Computed values

compound, symmetry, theory, calculated onset above band gap [eV], onset of direct absorption at 10 per μm [eV], direct absorption at 589 nm [per μm], efficiency of an ideal solar cell 0.5 μm thick by direct absorption [%]
BiOAt, P4/nmm, r²SCAN+rVV10 shifted to the HSE06 gap, 0.52, 3.00, 1.5, 14.6